Simulation summary

Calculations on Pb2WTeO8 (space group I-4) with GGA-PBEsol yield a theoretical direct gap E$_{g}$,dir of 2.361 eV. With PBE0@PBE, we obtain for ordered Cd$_{0.5}$Zn$_{0.5}$SnO$_{3}$ (space group R3) (+1% (0001) biaxial strain, out-of-plane dimension fixed) a theoretical direct gap E$_{g}$,dir of 3.577 eV.